Formula; System; Method; Remark; Em for migration 10 Å away from the lowest-energy site [eV]
extra thallium atom in porous organosilicate glass (SiCOH) with a 2:3 methyl-to-Si ratio; q = +1 e, averaged over the simulation cells; r²SCAN; "not checked against measurements; the glass is a bond-switching model; a saddle is unconfirmed"; 0.45